DFT results

lanthanum selenite (Pnma, orthorhombic), temperature: 300 K / r²SCAN / median MFP of heat-carrying phonons: 10 nm / median phonon group velocity (heat-carrying modes): 2.0 km/s / thermal-conductivity-weighted median phonon lifetime: 3.9 ps
NiScGaO4 (Imma), at 600 K / r²SCAN+U / lattice heat conductivity: 13 W/(m K) / κL (isotopically pure): 13 W/(m K) / lattice thermal conductivity at a crystallite size of 100 nm: 7.1 W/(m K) / lattice component of thermal diffusivity: 3.6 mm²/s / isochoric heat capacity per unit volume: 3.55 MJ/(m³ K) / heat-capacity-weighted anharmonic phonon linewidth as a percentage of frequency: 2.7
CaMnBi2 (P4/nmm), Mn 2p core level, reference: ferromagnetic MnP, in space group 62 / r²SCAN / Fermi-referenced EB: 639.22 eV / core-level shift: 0.52 eV / initial-state contribution to the binding energy shift: 0.16 eV / screening correction to the initial-state core-level shift: 0.35 eV
Au1 Bi2 Pd1 (P-3m1, trigonal) / PBEsol with spin–orbit coupling / a-axis resistivity at room temperature: 17 uOhm cm / resistivity ρc at room temperature: 29 uOhm cm
UO3 (Pm-3m), electrons / r²SCAN with spin–orbit coupling (remark: The undoped crystal's own electrons and holes change the coefficient by 10 μV/K or more up to 10¹⁹ per cm³ at 900 K, and the second set's often at heavier doping and lower temperature too. Those values, of which some even have their sign reversed, hang on the gap, and on giving electrons and holes the same relaxation time. r2SCAN usually makes a gap too narrow. HSE06 gives these bands a gap of 2.39 eV) / thermopower S with 1e+18 carriers/cm³ at 600 K: -764 μV K⁻¹ / thermopower S with 1e+19 carriers/cm³ at 600 K: -569 μV K⁻¹ / thermopower S with 1e+20 carriers/cm³ at 600 K: -374 μV K⁻¹ / thermopower S with 1e+21 carriers/cm³ at 600 K: -196 μV K⁻¹
Zr4C2SbSe (P-6m2) / r²SCAN / EPC constant λ: 0.57 / partial λ of the lowest three phonon branches relative to λ_tot: 46 % / Tc: 2.0 K / superconducting Tc from anisotropic theory: 2.7 K / Tc (McMillan): 2.4 K / Tc^AD: 2.5 K
lanthanum lutetium oxide (R-3, rhombohedral), mobile electrons / HSE06 with spin–orbit coupling / max. power factor/τ (T = 300 K): 6.8 ×10¹⁰ W/(m K² s) / max. power factor/τ (T = 600 K): 15 ×10¹⁰ W/(m K² s) / max. power factor/τ (T = 900 K): 22 ×10¹⁰ W/(m K² s)
S1 Sr4 Te3 (P2/c, monoclinic) / r²SCAN and r²SCAN+rVV10 / high-frequency dielectric constant: 5.16 / ionic dielectric constant: 5.92 / optical refractive index: 2.27 / birefringence: 0.004 / below-gap reflectance: 0.151 / high-frequency polarizability α∞: 38.3 Å³ per formula unit
Ca2 In1 O6 Ru1 (P21/c, monoclinic) / r²SCAN and HSE06 / static dielectric constant ε0: 20.2
As2 Cu2 Sr1 (I4/mmm, tetragonal) / r²SCAN / volume: 19.0 Å³ per atom
KCu2NbSe4 (Ama2) / r²SCAN+rVV10 and r²SCAN (remark: signs depend on the cell's orientation) / piezoelectric tensor component e15: 0.30 C/m2 / piezoelectric tensor component e24: 0.06 C/m2 / piezoelectric tensor component e31: 0.03 C/m2 / piezoelectric tensor component e32: 0.03 C/m2 / piezoelectric tensor component e33: 0.12 C/m2
FeSbSe (P21/c) / HSE06 / high-frequency dielectric constant: 20.3 / optical refractive index: 4.50 / birefringence: 0.593 / below-gap reflectance: 0.405 / high-frequency polarizability α∞: 11.1 Å³ per formula unit
orthorhombic Ba2SiO4 (Pnma), at 300 K / r²SCAN / median MFP of heat-carrying phonons: 8.8 nm / median phonon group velocity (heat-carrying modes): 2.2 km/s / thermal-conductivity-weighted median phonon lifetime: 3.4 ps
As1 Bi2 S2 (C2/m, monoclinic), mobile electrons / r²SCAN with spin–orbit coupling (remark: The undoped crystal's own electrons and holes change the coefficient by 10 μV/K or more up to 10¹⁹ per cm³ at 300 K, up to 10²⁰ at 600 K and up to 10²⁰ at 900 K, and the second set's often at heavier doping and lower temperature too. Those values hang on the gap, and on giving electrons and holes the same relaxation time. r2SCAN usually makes a gap too narrow. HSE06 gives these bands a gap of 0.12 eV) / thermopower S with 1e+18 carriers/cm³ at room temperature: -70 μV K⁻¹ / thermopower S with 1e+19 carriers/cm³ at room temperature: -197 μV K⁻¹ / thermopower S with 1e+20 carriers/cm³ at room temperature: -94 μV K⁻¹ / thermopower S with 1e+21 carriers/cm³ at room temperature: -28 μV K⁻¹
LiAg3Ru2O6 (C2/m), at 300 K / r²SCAN / median speed of heat-carrying phonons along the lowest-κ direction: 1.5 km/s / median lifetime of heat-carrying phonons along the direction of lowest thermal conductivity: 11 ps
strontium trisulfide (P-421m, tetragonal) / r²SCAN / longitudinal piezoelectric e constant maximised over direction: 0.46 C/m2 / maximum d33 over all directions: 8.4 pC/N / highest piezoelectric d constant for shear deformation: 17.1 pC/N / magnitude of the hydrostatic piezoelectric coefficient dh: 0.0 pC/N / longitudinal g_max: 69.1 mV m/N / largest squared electromechanical coupling coefficient for thickness vibration: 2.2 %